According to r2SCAN meta-GGA, YGaBAs3 [C2221] (remark: doubtful) has a reciprocal of the direction-averaged inverse hole effective mass of 0.229 m0.
According to GGA-PBEsol, InY₃N [Pm3̄m, #221] has a bulk modulus K of 94 GPa.
At the HISS level, Al₂Ga₄N₃P₃ [P3m1, #156] shows a calculated band gap of 0.56 eV.
According to r2SCAN meta-GGA, KLi2P [R3m] has a heat of formation of -0.65 eV/atom.
At the MACE-MPA-0 (machine-learned potential) level, CuAuLaCa [F4̄3m, #216] shows an atomic volume of 24.9 Å³/atom.
At the r2SCAN meta-GGA level, Ti4RhPd [P4/mmm] (-1% biaxial strain in the (001) plane) shows a strain component in the direction normal to (001) of 1.452 %.
At the HSE06 hybrid DFT level, SnS [P3m1, #156] (+1.5% biaxial strain in the (0001) plane, other dimensions held) shows a calculated band gap of 0.85 eV. In the lab, unstrained SnS (orthorhombic, Pnma) shows a band gap of 1.08 eV.
At the PBEsol+SOC level, TbNaO₂ [I4₁/amd, #141] (+1% biaxial strain in the (001) plane) shows a magnetic moment of 1.48 μB per atom.
At the r2SCAN meta-GGA level, Al₂In₂CaBaTe₈ [P422, #89] (-2% biaxial strain in the (001) plane) shows a ΔE vs. the undeformed cell of 4.784 meV per atom and a mean in-plane stress (negative in compression) of -1.108 GPa.
At the DFT-LDA level, ZrMoSe4 [P-6m2] shows a bulk modulus K of 48 GPa.
At the GGA-PBEsol level, ordered AlAs₀.₂Sb₀.₈ [I4̄, #82] shows a lowest Γ-point phonon frequency excluding acoustic modes (imaginary reported as negative) of 78.91 cm⁻¹, a relative permittivity ε_r (electronic contribution, averaged over directions) of 11.65, a mean phonon thermal conductivity κ_ph at a temperature of 300 K of 27.81 W/mK, a 300 K lattice thermal conductivity (LTC) transverse to the c axis of 28.02 W/mK, a lattice thermal conductivity in the c direction at 300 K of 27.41 W/mK and a κ_l,avg (300 K, no isotope scattering) of 28.21 W/mK.
According to r2SCAN meta-GGA, K₂SbBr₅ [C2, #5] (remark: without LO-TO splitting) has a highest optical phonon frequency at Γ of 190 cm⁻¹.